First-principles data

Calculations on SrCo2P2 in P3221 with PBEsol yield a frequency of the lowest Γ-point optical mode (negative values denote imaginary frequencies) of 117.5 1/cm.
With PET-MAD-S 1.6 (machine-learned potential), we obtain for BaMg₄Pb₂Si in P4/mmm a frequency of the lowest Γ-point optical mode (negative values denote imaginary frequencies) of 43.41 1/cm.
Calculations on Cs₂NaAlBr₆ in Fm3̄m with HSE06 yield a frequency of the lowest Γ-point optical mode (negative values denote imaginary frequencies) of 23.35 1/cm.
Calculations on Ba₂AgAu₄As₃ in P4̄m2 (on the lattice of Ba2AgAu4Sb3) with PET-OMAD-S (machine-learned potential) yield a frequency of the lowest Γ-point optical mode (negative values denote imaginary frequencies) of -30.68 1/cm.
With rVV10, we obtain for GeNb₃C₃Sn in Pmm2 (+1.5% biaxial strain in the (001) plane, other dimensions held) a frequency of the lowest Γ-point optical mode (negative values denote imaginary frequencies) of 40.70 1/cm.
With PET-OMat-S (machine-learned potential), we obtain for ZrNbW₂N₄ in Pmm2 a frequency of the lowest Γ-point optical mode (negative values denote imaginary frequencies) of 153.8 1/cm.
With PBEsol, we obtain for LuInSe2 in R3m (+0.5% biaxial strain in the (0001) plane) a frequency of the lowest Γ-point optical mode (negative values denote imaginary frequencies) of 45.43 1/cm.
Calculations on MgPb2Sn2S5 in Imm2 (on the lattice of MgPb2Sn2Se5) with r²SCAN (remark: doubtful: the cells may differ in a second way, such as a distortion that only some of them made, so their differences needn't come from the stated change) yield a frequency of the lowest Γ-point optical mode (negative values denote imaginary frequencies) of -144.0 1/cm.
Calculations on Nb₂MoCo in P4/mmm (+1.2% uniaxial strain along [001]) with r²SCAN yield a frequency of the lowest Γ-point optical mode (negative values denote imaginary frequencies) of 116.1 1/cm.
With HSE06, we obtain for NiSn in P6₃/mmc (on the lattice of PtSn) a frequency of the lowest Γ-point optical mode (negative values denote imaginary frequencies) of 90.14 1/cm.
With PET-OMat-S+D3(BJ) (machine-learned potential), we obtain for Zr₃S₂Se₄ in R3 (+1% uniaxial strain along [0001]) a frequency of the lowest Γ-point optical mode (negative values denote imaginary frequencies) of 70.10 1/cm.
With r²SCAN, we obtain for W₂MoGeC₄ in P3m1 a frequency of the lowest Γ-point optical mode (negative values denote imaginary frequencies) of 56.95 1/cm.
With MACE-MPA-0 (machine-learned potential), we obtain for LaAgOSe in P4/nmm (+2% uniaxial strain along [001], other dimensions held) a frequency of the lowest Γ-point optical mode (negative values denote imaginary frequencies) of 35.87 1/cm.
Calculations on MnPb₂ in I4/mcm (+4.5% shear strain between [110] and [001]) with r²SCAN yield a frequency of the lowest Γ-point optical mode (negative values denote imaginary frequencies) of 45.90 1/cm.
With PET-MAD-S 1.6 (machine-learned potential), we obtain for Al₅P₃BiSb in R3m (+5.4% shear strain between [1-100] and [0001]) a frequency of the lowest Γ-point optical mode (negative values denote imaginary frequencies) of 34.09 1/cm.
With CHGNet 0.3.0 (machine-learned potential), we obtain for Ca2Co3Au in R-3m (-2% biaxial strain in the (10-10) plane) a frequency of the lowest Γ-point optical mode (negative values denote imaginary frequencies) of -99.37 1/cm.